Na₃AsSe₃ in No. 198, (001) biaxial strain, ε = +2.4% by mBJ (remark: doubtful) -> electron effective mass 1.88 m_e
Sn₅Ge₃ in No. 8, Cm chemical order, 75% hetero-pairs by MACE-MPA-0 (machine-learned potential) -> enthalpy of formation 0.0 eV/atom
PtPd₂ in No. 71 by LDA -> volume 14 Å³ per atom
CuGe2SnTe5 in P3m1 by rev-vdW-DF2 -> calculated electronic band gap 0.0 eV
Co₁₀B₄CTe in No. 97 by MACE-MPA-0 (machine-learned potential) (remark: without LO-TO splitting) -> highest optical phonon frequency at Γ 555 cm^-1
ErYAg6 in R-3m by SevenNet-l3i5 (machine-learned potential) (remark: without LO-TO splitting) -> highest optical phonon frequency at Γ 151 cm^-1
Ag₄Cr₃MnO₈ in No. 12 by PBE+U -> volume 13 Å³ per atom
CaSn₃O₄ in No. 8, at 2 GPa by rev-vdW-DF2 (remark: doubtful) -> orientationally averaged effective hole mass (harmonic average) 1.109 m_e
LuCu4Al8 in I4/mmm, +0.5% biaxial strain in the (001) plane by PET-MAD-S 1.6 (machine-learned potential) -> volume 15 Å³ per atom
BaPCl in No. 9, (001) biaxial strain, ε = -3% by PET-OMAD-S (machine-learned potential) -> total energy per atom referenced to zero strain 7.703 meV per atom, average in-plane stress (tensile positive) -1.399 GPa
Fe₂Co₂PtNi₃ in No. 99 by MACE-MPA-0 (machine-learned potential) -> volume 12 Å³ per atom
RuCo2Si6 in Immm by revPBE (remark: doubtful: it includes the strain energy of another functional's geometry) -> enthalpy of formation -0.3 eV/atom
Zn₂STe in No. 186 by r²SCAN -> volume 24 Å³ per atom
GaLuO3 in R3c by HSEsol -> calculated electronic band gap 5.2 eV
GeSi₅N₈ in No. 6, (100) biaxial strain, ε = -2.25% by GGA-PBE -> calculated lowest direct bandgap 4.608 eV
SrTi₂SnS₆ in No. 123 by GGA-PBEsol -> electronic density of states near the Fermi level (within about 0.2 eV) 0.290 states/eV per atom